[r²SCAN] MgLaScO4 in I4mm, tetragonal: lattice constant a = 3.809 Å, lattice constant c = 11.83 Å, density = 5.265 g/cm³, mean distance to the nearest neighbour = 1.981 Å
[GGA-PBEsol] cubic Y2O3 in Ia-3, cubic: lattice constant a = 10.54 Å, density = 5.121 g/cm³, mean distance to the nearest neighbour = 2.240 Å; vs experimental value: a = 10.604 Å (cubic, X-ray diffraction), density = 5 g/cm³ (cubic, theoretical density, X-ray and pycnometer)
[GGA-PBEsol] TiNi2Al in Fm-3m: lattice constant a = 5.828 Å, density = 6.450 g/cm³, mean distance to the nearest neighbour = 2.524 Å; vs experimental value: a = 5.85 Å (L2_1 (Heusler)), density = 6.38 g/cm³ (DO3)
[GGA-PBEsol] Fe2Ni in P-3m1, trigonal: lattice constant a = 2.484 Å, lattice constant c = 6.180 Å, density = 8.567 g/cm³, mean distance to the nearest neighbour = 2.482 Å